DFT results

H-Ge(110) surface with each top Ge atom singly terminated, etch step F2(g) → F (on a further Ge) + F (on a further H), with the surface's Ge-Ge and Ge-H parted, which frees HF, with the surface's Ge-Ge formed (the first reaction of F2 near the Ge-Ge back bond of (*Ge)(*GeH)GeF2; once the site has reacted with 1 HF), cell area 1.36 nm² by HSE06-D3(BJ)//r2SCAN+rVV10 (remark: not checked against measurements) → binding energy of the reactant to the surface (negative if bound) -0.06 eV, energy of the product state with respect to the non-interacting reactants -5.28 eV
amorphous In-Ga-Zn-O (In:Ga:Zn = 2:3:1), O atom (bonded to 3 In; 3.73 Å from the defect) at interstitial H (charge +1; as a hydroxyl; nearest metals Ga at 2.3 Å, In at 2.6 Å, In at 2.7 Å, In at 2.9 Å and In at 2.9 Å) by LAK on r2SCAN geometries (remark: such values missed their lab check; a learned potential made the glass) → ¹⁷O NMR quadrupolar coupling parameter C_Q 5.39 MHz
clean m-HfO2(-111) surface with an adsorbed Ti_2 cluster, lowest-lying isomer found, unreacted with the support by r2SCAN+rVV10 (remark: this method missed its lab check; rests on an intact structure that is metastable against reacting with the surface) → −E_form per atom of the adsorbed cluster, relative to isolated adatoms (positive = stable) 0.42 eV, dissociation energy for loss of one atom as an isolated adatom 0.83 eV, formation energy per atom relative to the bulk metal 1.67 eV, Eb = (E_slab + n E_atom − E_cluster/slab)/n 3.20 eV
in-plane diffusion of P in the Σ3 (112)/[1-10] symmetric tilt GB of BCC Mo by DFT (PBEsol) (remark: the same calculation in r2SCAN missed its lab check) → Em(P_Mo–V_Mo) along [1-10] 1.40 eV, Em(P_Mo–V_Mo) along [11-1] 1.38 eV, diffusion barrier of the P interstitial or interstitialcy along [1-10] 1.25 eV, diffusion barrier of the P interstitial or interstitialcy along [11-1] 1.54 eV
hexagonal La2O3 [P-3m1], Co on La's site, charge -2, spin 1, about C1 symmetry, nucleus: Co with 3 O at 1.91 to 2.29 Å and 2 La at 3.08 to 3.10 Å, part of the defect and with the most spin by hybrid DFT (HSE06) → net unpaired spin inside the atomic Voronoi polyhedron 1.994 electrons, local s-channel spin population (PAW-sphere projection) 0.009 electrons, site-projected net spin of p character (PAW sphere) 0.015 electrons, Nd↑ − Nd↓ in the atom's PAW sphere 1.974 electrons
cubic gallium phosphide, As substitutional on Ga, N↑ − N↓ equivalent to 1 μB at q = +1 and 0 μB at q = 0 by HISS + one-dimensional multiphonon theory with HSE06 coupling (remark: other routes probably dominate; such values missed their lab check badly, and real capture can be far faster) → direct multiphonon-emission cross section for conduction-band electron capture at 300 K, q = +1 1.2e-23 cm²
3-atom Bi cluster on a free-standing MoS2 monolayer with 1/16 of the top-layer S atoms removed, lowest-lying isomer found, unreacted with the support by rev-vdW-DF2 (remark: the same calculation in r2SCAN+rVV10 missed its lab check) → Eb = (E_slab + n E_atom − E_cluster/slab)/n 2.32 eV
substitutional boron on an tantalum site in a-TaB2, average over sites by RPBE on r2SCAN geometries (remark: not checked against measurements; a learned potential made the glass; some hops differ from the host atom's; sites were chosen for an easy hop of the host's atom) → binding energy to a neighboring Ta vacancy (positive = attractive) -0.03 eV
amorphous In-Ga-Zn-O (In:Ga:Zn = 4:1:1), O atom (bonded to 2 In and 2 Zn; 2.76 Å from the defect) at interstitial H (charge -1; as H on metal; nearest metals In at 1.8 Å, In at 2.1 Å, Zn at 3.0 Å, In at 3.1 Å and In at 3.4 Å) by DFT (r2SCAN) (remark: such values missed their lab check; a learned potential made the glass; usually not the lowest form at this charge) → ¹⁷O NMR quadrupolar coupling parameter C_Q 0.94 MHz, EFG asymmetry parameter η 0.38
the gas-phase insertion AlH(CH3)2 + GeH2 → Al(GeH3)(CH3)2 by PW6B95-D3(BJ)//ωB97X-D3(BJ) → H(products) − H(reactants) at 298 K -183.7 kJ mol⁻¹
amorphous In-Ga-Zn-O (In:Ga:Zn = 1:4:1), O atom (neighbours Ga at 1.79 Å (which has 4 O), Ga at 1.84 Å (4 O), Ga at 1.93 Å (5 O); 2.23 Å from the defect) at an O vacancy (charge +2; the missing O was bonded to 3 Ga; nearest metals Ga at 2.4 Å, Ga at 2.7 Å, Ga at 2.9 Å, Ga at 3.3 Å and Ga at 3.5 Å), broadening of 1 eV, energy axis shifted so the ZnO peak matches experiment by r2SCAN with a full core hole (remark: not checked against measurements; a learned potential made the glass) → X-ray absorption cross-section σ at O K-edge peak 1 of 3 1.35 Mb, O K-edge XAS peak cross-section (peak 2 of 3) 1.09 Mb, O K-edge absorption cross section at the 3rd of 3 peaks 0.54 Mb
amorphous In-Ga-Zn-O (In:Ga:Zn = 1:1:4), O atom (bonded to 3 In and 2 Zn; to 2 In and 2 Zn without the defect; 2.57 Å from the defect) at an O vacancy holding one H (charge -1; as H on metal; the missing O was bonded to 1 In and 2 Zn; nearest metals Zn at 1.6 Å, Zn at 1.8 Å, In at 1.8 Å, Zn at 2.8 Å and In at 2.9 Å) by DFT (r2SCAN) (remark: not checked against measurements; a learned potential made the glass; metals trap two of the electrons, and in HSE06 such forms are almost never as stable as charge +1; without the cell's charged background, about 0.2 eV higher per unit of positive charge; with the core hole its sign may differ) → initial-state O 1s core-level shift (CLS) from the mean O binding energy in the defect-free film -0.27 eV, O 1s binding energy shift in the initial-state approximation, relative to the same atom without the defect -0.36 eV
amorphous In-Ga oxide (In:Ga = 3:1), O atom (bonded to 2 In and 1 Ga; 3.26 Å from the defect) at an O vacancy (charge +2; the missing O was bonded to 2 In and 1 Ga; nearest metals Ga at 2.1 Å, In at 2.5 Å, In at 2.7 Å, In at 3.1 Å and In at 3.2 Å) by LAK on r2SCAN geometries (remark: such values missed their lab check; a learned potential made the glass) → ¹⁷O NMR quadrupolar coupling parameter C_Q 4.63 MHz
reaction Ru(hfac)2(CO)2* → Ru(CF3C(O)CC(CF3)O)(hfac)(CO)2* + H* on Ru(0001) precovered with 5.0 H per nm², 1.59 nm² cell, hfac: hexafluoroacetylacetonate by RPBE//rev-vdW-DF2 (remark: the search may have missed a lower arrangement of the layer; any barrier to entering the layer is left out) → ETS relative to the gas-phase reactant 2.48 eV
an extra Rh atom in amorphous GeO2, charge +2, Fermi level at mid-gap, mean over cells' lowest sites by r2SCAN+rVV10 on r2SCAN geometries (remark: not checked against measurements; a learned potential made the glass) → insertion energy relative to bulk Rh 2.29 eV, solution energy relative to a free Rh atom -3.50 eV
Ni2Al3 [No. 164], C interstitial defect, alternative low-energy C site with 5 Al neighbours, off-lattice Ni relaxation, 0.71 Å from the closest ideal Ni position by RPBE on rescaled r2SCAN geometries (remark: not checked against measurements) → E − E_ref (no ZPE, ref. = most stable site in r2SCAN, with C adjacent to 1 Ni + 4 Al) 0.13 eV
polar orthorhombic (Pca21) ZrO2 with Ca on 6.25% of the cation sites and Mo on 6.25% of the cation sites, zero stress, single Zr28Ca2Mo2O64 SQS, single domain, axis 1 ∥ long axis, axis 3 ∥ P (fluorite reference) by DFT (PBEsol) (remark: not checked against measurements) → piezoelectric modulus e33 -1.89 C/m2, piezoelectric modulus e31 -2.30 C/m2, piezoelectric modulus e32 -2.09 C/m2, piezoelectric modulus e15 -0.30 C/m2, piezoelectric modulus e24 0.86 C/m2
amorphous In-Zn-O with In:Zn = 1:5, O atom (neighbours Zn at 1.99 Å (which has 4 O), Zn at 2.00 Å (4 O), Zn at 2.06 Å (4 O), In at 2.08 Å (5 O)), quenched structure 3, no defects, broadening of 1 eV, energy axis shifted so the ZnO peak matches experiment by r2SCAN with half a core hole (remark: not checked against measurements; a learned potential made the glass) → X-ray absorption cross-section σ at O K-edge peak 1 of 3 0.92 Mb, O K-edge XAS peak cross-section (peak 2 of 3) 1.38 Mb, O K-edge absorption cross section at the 3rd of 3 peaks 0.43 Mb
interstitial O near the interface of Al2O3 on Ge(001), 6.7 Å into the Ge from interface 2, the lower (001) face of Ge against Al2O3, bonded to 2 Ge at charge 0 by hybrid DFT (HSE06) (remark: one site in one model; shallow levels aren't counted) → Fermi-level-independent charge state within the band gap of Ge 0.00 e
lone Ti adatom at a square-microfaceted A step on Cu(111) by transition-state theory on RPBE with r2SCAN+rVV10's prefactor (remark: the same calculation in r2SCAN+rVV10 missed its lab check on barriers; the adatom is metastable, as it's lower once it enters or rearranges the surface; the prefactor is assumed, and may be tenfold off) → Γex per path for step descent at 25 °C 2.4e+07 s⁻¹, Γex per path for step descent at 100 °C 2.2e+08 s⁻¹, Γex per path for step descent at 250 °C 2.7e+09 s⁻¹, Γex per path for step descent at 400 °C 1.1e+10 s⁻¹
trigonal yttrium oxyfluoride, vanadium substitutional on Y by hybrid DFT (HSE06) (remark: less sure for a partly filled d or f shell; the host's gap may be too narrow; this method missed its lab check) → E(2+/+) - E_VBM 2.26 eV, E_CBM - E(2+/+) 4.38 eV, E(+/0) - E_VBM 3.07 eV, E_CBM - E(+/0) 3.57 eV, E(0/-) - E_VBM 4.83 eV, E_CBM - E(0/-) 1.81 eV
In–N bond cleavage in In(NH2)2(NH3)-NHIn(NH2)2(NH3) (a cluster model of InN) by HF together with H3O⁺ in aqueous solution, microsolvated by 3 additional H2O, c(preassociated etchant) = 1 mol/L, entering ligand first adds to the metal center by PBE0-D3(BJ)/SMD//B3LYP-D4 (remark: this method missed its lab check; the metal has fewer neighbors than in many solids, so may react far more easily than its film; the metal may hold too few waters; ωB97M-V's barriers on metals are below measured ones; forms with a further bridge, which can be much lower, were left out) → ΔG‡ at 25 °C (maximum rise in G from the reactants or any prior minimum) 79.5 kJ mol⁻¹, log10 of the Eyring rate constant per bond (s⁻¹) at 25 °C and 1 M preassociated etchant -1.1
α-alumina [No. 167], pair made of a Mg substitutional on Al and a N substitutional on O, charge +2, C1 symmetry, atom: the defect's Mg, with 5 O and 1 N as neighbours by DFT (r2SCAN) → highest local vibrational mode (LVM) frequency with only this atom allowed to move 534 cm⁻¹, Einstein wavenumber along the intermediate principal axis (all other atoms fixed) 389 cm⁻¹, Einstein wavenumber along the softest principal axis (all other atoms fixed) 379 cm⁻¹
metal-insulator-metal structure with Pt(111) electrodes and an amorphous Al2O3 dielectric, O atom (bonded to 4 Al at 1.82 to 2.16 Å; 2.8 Å into the amorphous Al2O3 from the electrode's outer plane) in a stack by PBEsol ΔSCF on r2SCAN geometries (remark: atoms' shifts narrowly missed their lab check; one small model of the interface; the oxide's binding energies are probably too high) → O 1s core-electron binding energy (CEBE) from the Fermi level, with one-line calibration to experiment 530.52 eV